r2SCAN gives a Zn atom (bonded to 4 O; 2.87 Å from the defect) at an O vacancy holding one H (charge +1; as H on metal; the missing O was bonded to 2 In and 1 Zn; nearest metals In at 2.1 Å, Zn at 2.5 Å, In at 2.6 Å, Zn at 2.9 Å and Zn at 3.7 Å) in reduced-density amorphous InGaZnO<sub>4</sub> (ρ = 4.75 g cm⁻³) (remark: not checked against measurements; a learned potential made the glass; without the cell's charged background, about 0.2 eV higher per unit of positive charge; with the core hole its sign may differ) an initial-state zinc 1s core-electron binding energy minus its mean value in the film without defects of 0.80 eV and a Zn 1s binding energy shift in the initial-state approximation, relative to the same atom without the defect of 0.15 eV.
r2SCAN predicts that a Zn atom (bonded to 4 O; 3.73 Å from the defect) at interstitial H (charge -1; as a hydroxyl; nearest metals Zn at 2.2 Å, Zn at 2.3 Å, In at 2.5 Å, In at 2.6 Å and In at 2.6 Å) in indium zinc oxide (amorphous, 1 In per 3 Zn) (remark: not checked against measurements; a learned potential made the glass; it may ionize in a larger cell; metals trap two of the electrons, and in HSE06 such forms are almost never as stable as charge +1; includes a lasting rearrangement of the glass; without the cell's charged background, about 0.2 eV higher per unit of positive charge; with the core hole its sign may differ) has an initial-state zinc 1s core-electron binding energy minus its mean value in the film without defects of 0.04 eV and a Zn 1s binding energy shift in the initial-state approximation, relative to the same atom without the defect of -0.14 eV.